Compound & System & Functional & Remark & Result \\
\hline
missing O atom near the interface of amorphous La$_2$O$_3$ with amorphous SiO$_2$ & distance to interface 1 = 1.6 Å, in a-SiO$_2$, Si coordination number 2 & HISS & one site in one model; a metastable level in HSE06; a nearby site is lower; a lower state of another sort isn't counted; the same calculation in HSE06 missed its lab check & trap energy E$_T$ − E$_V$ for the +1/0 transition, with respect to the a-La$_2$O$_3$ valence band 1.17 eV \\
interstitial H near the interface of amorphous La2O3 on amorphous HfO2 & 0.1 Å into the amorphous La2O3 from interface 1, bonded to 1 O at charge +1, bonded to 1 Hf + 2 La at charge -1 & hybrid DFT (HSE06) & one site in one model; a metastable level; the H stays a proton, with its electrons on the stack's own atoms; this method missed its lab check & trap energy E$_T$ − E$_V$ for the +1/0 transition, with respect to the a-La$_2$O$_3$ valence band 4.20 eV; depth of the (+1/0) defect level below the conduction band edge of amorphous La$_2$O$_3$ 0.52 eV; trap energy E$_T$ − E$_V$ for the +1/0 transition, with respect to the a-HfO$_2$ valence band 4.88 eV; depth of the (+1/0) defect level below the conduction band edge of amorphous HfO$_2$ 0.67 eV; trap energy E$_T$ − E$_V$ for the 0/-1 transition, with respect to the a-La$_2$O$_3$ valence band 2.02 eV; depth of the (0/-1) defect level below the conduction band edge of amorphous La$_2$O$_3$ 2.71 eV \\